DFT results

compound & space group & theory & result \\
\hline
CoAmO3 & C2/m & r²SCAN+U shifted to the HSE06 gap & zero-frequency electronic refractive index 2.52; high-frequency dielectric constant ε_∞ 6.36; index of refraction at 589 nm 2.79; long-wavelength Δn 0.255; birefringence at 589 nm 0.408; direct absorption onset at α = 1 μm⁻¹ 2.58 eV \\
SnVO4 & Cmmm & r²SCAN+U shifted to the HSE06 gap & zero-frequency electronic refractive index 2.24; high-frequency dielectric constant ε_∞ 5.01; index of refraction at 589 nm 2.34; long-wavelength Δn 0.219; birefringence at 589 nm 0.257; Abbe value 14 \\
BaSb2Se4 & P2_1/c & r²SCAN+rVV10 shifted to the HSE06 gap & zero-frequency electronic refractive index 3.16; high-frequency dielectric constant ε_∞ 10.0; index of refraction at 589 nm 4.10; long-wavelength Δn 0.455; birefringence at 589 nm 1.313; direct absorption onset at α = 1 μm⁻¹ 1.90 eV \\
Rb2NaHoF6 & I4/m & r²SCAN shifted to the HSE06 gap & zero-frequency electronic refractive index 1.44; high-frequency dielectric constant ε_∞ 2.07; index of refraction at 589 nm 1.44; long-wavelength Δn 0.001; birefringence at 589 nm 0.001; Abbe value 100 \\
Tl4PoSe4 & C2/m & r²SCAN+rVV10 shifted to the HSE06 gap & zero-frequency electronic refractive index 4.00; high-frequency dielectric constant ε_∞ 16.0; index of refraction at 589 nm 5.70; long-wavelength Δn 0.079; birefringence at 589 nm 0.575; direct absorption onset at α = 1 μm⁻¹ 1.23 eV \\
Li6SeBr2Cl2 & C2/m & r²SCAN shifted to the HSE06 gap & zero-frequency electronic refractive index 1.68; high-frequency dielectric constant ε_∞ 2.82; index of refraction at 589 nm 1.71; long-wavelength Δn 0.012; birefringence at 589 nm 0.016; Abbe value 32 \\
Ho2TbRb3O6 & C2/m & r²SCAN shifted to the HSE06 gap & zero-frequency electronic refractive index 1.83; high-frequency dielectric constant ε_∞ 3.35; index of refraction at 589 nm 1.86; long-wavelength Δn 0.063; birefringence at 589 nm 0.067; Abbe value 42 \\
NbCrCaSrO6 & Pc & r²SCAN+U shifted to the HSE06 gap & zero-frequency electronic refractive index 2.15; high-frequency dielectric constant ε_∞ 4.63; index of refraction at 589 nm 2.22; long-wavelength Δn 0.007; birefringence at 589 nm 0.007; Abbe value 24 \\